According to PBEsol, ZB Al0.67Sc0.33N containing 2.08% magnesium and 2.08% silicon (cation basis) (unstressed, disorder represented by a single Al30Sc16SiMgN48 quasirandom cell) (remark: not checked against measurements) has an energy above the wurtzite phase of 99.4 meV per formula unit.

At the r2SCAN+rVV10 level, cubic zinc-blende BeO with 8.33% of the cations substituted by Zn (unstressed, disorder represented by a single Be44Zn4O48 quasirandom cell) (remark: not checked against measurements) shows an energy above the wurtzite phase of 9.6 meV per formula unit.

At the r2SCAN+rVV10 level, NaCl-type GaN with 4.17% Be and 4.17% Si substitution on the cation sublattice (unstressed, disorder represented by a single Ga44Be2Si2N48 quasirandom cell) (remark: this method missed its lab check) shows an energy above the wurtzite phase of 900.3 meV per formula unit.

According to HSE06 on r2SCAN+rVV10 geometries, layered hexagonal (held flat) AlN with Si on 4.17% of the cation sites and C on 4.17% of the anion sites (stress-free, one quasi-random Al46Si2C2N46 cell) (remark: not checked against measurements) has an energy above the wurtzite phase of 243.1 meV per formula unit.

According to r2SCAN+rVV10, ZB AlN containing 4.17% strontium and 4.17% hafnium (cation basis) (unstressed, disorder represented by a single Al44Sr2Hf2N48 quasirandom cell) (remark: not checked against measurements) has an energy above the wurtzite phase of 74.3 meV per formula unit.

According to HSE06 on r2SCAN+rVV10 geometries, NaCl-type Al0.75Sc0.25N with 8.33% Mg and 8.33% Hf substitution on the cation sublattice (unstressed, disorder represented by a single Al28Sc12Hf4Mg4N48 quasirandom cell) (remark: the same calculation in r2SCAN+rVV10 missed its lab check) has an energy above the wurtzite phase of 61.4 meV per formula unit.

According to r2SCAN, B3 (zinc blende) Al0.67Sc0.33N substitutionally doped with 8.33 cation% Si and 8.33 anion% C (unstressed, disorder represented by a single Al28Sc16Si4C4N44 quasirandom cell) (remark: not checked against measurements) has an energy above the wurtzite phase of 102.6 meV per formula unit.

According to HSE06 on r2SCAN+rVV10 geometries, sodium and indium co-doped ZnO, hexagonal BN-like polymorph with planarity enforced, 8.33% and 8.33% of cation sites respectively (unstressed, disorder represented by a single Zn40Na4In4O48 quasirandom cell) (remark: not checked against measurements) has an energy above the wurtzite phase of 83.2 meV per formula unit.

At the r2SCAN level, lithium and scandium co-doped ZnO, hexagonal BN-like polymorph with planarity enforced, 4.17% and 4.17% of cation sites respectively (unstressed, disorder represented by a single Zn44Li2Sc2O48 quasirandom cell) (remark: not checked against measurements) shows an energy above the wurtzite phase of 90.7 meV per formula unit.

At the r2SCAN+rVV10 level, rock salt Al0.67Sc0.33N with As on 2.08% of the anion sites (unstressed, disorder represented by a single Al32Sc16N47As quasirandom cell) (remark: this method missed its lab check) shows an energy above the wurtzite phase of 162.5 meV per formula unit.

At the HSE06 on r2SCAN+rVV10 geometries level, magnesium and silicon co-doped Al0.67Sc0.33N, hexagonal BN-like polymorph with planarity enforced, 4.17% and 4.17% of cation sites respectively (unstressed, disorder represented by a single Al28Sc16Si2Mg2N48 quasirandom cell) (remark: not checked against measurements) shows an energy above the wurtzite phase of 73.0 meV per formula unit.

At the HSE06 on r2SCAN+rVV10 geometries level, cubic zinc blende Al0.75Sc0.25N with As replacing 4.17% of the anions (unstressed, disorder represented by a single Al36Sc12N46As2 quasirandom cell) (remark: not checked against measurements) shows an energy above the wurtzite phase of 108.8 meV per formula unit.

At the HSE06 on r2SCAN+rVV10 geometries level, NaCl-type AlN with 16.7% Ga and 16.7% Lu substitution on the cation sublattice (unstressed, disorder represented by a single Al32Ga8Lu8N48 quasirandom cell) (remark: the same calculation in r2SCAN+rVV10 missed its lab check) shows an energy above the wurtzite phase of 378.3 meV per formula unit.

At the PBEsol level, NaCl-type ZnO with La on 8.33% of cation sites, compensated by 4.17% cation-site vacancies (unstressed, disorder represented by a single Zn42La4O48 quasirandom cell) (remark: the same calculation in r2SCAN+rVV10 missed its lab check) shows an energy above the wurtzite phase of 174.3 meV per formula unit.

According to PBEsol, ZB AlN containing 12.5% beryllium and 12.5% germanium (cation basis) (unstressed, disorder represented by a single Al36Be6Ge6N48 quasirandom cell) (remark: not checked against measurements) has an energy above the wurtzite phase of 5.1 meV per formula unit.

At the PBEsol level, ZB Al0.67Sc0.33N containing 8.33% zinc and 8.33% titanium (cation basis) (unstressed, disorder represented by a single Al24Sc16Ti4Zn4N48 quasirandom cell) (remark: not checked against measurements) shows an energy above the wurtzite phase of 98.6 meV per formula unit.

At the r2SCAN level, NaCl-type AlN with 16.7% Ga and 16.7% Gd substitution on the cation sublattice (unstressed, disorder represented by a single Al32Ga8Gd8N48 quasirandom cell) (remark: the same calculation in r2SCAN+rVV10 missed its lab check) shows an energy above the wurtzite phase of 490.4 meV per formula unit.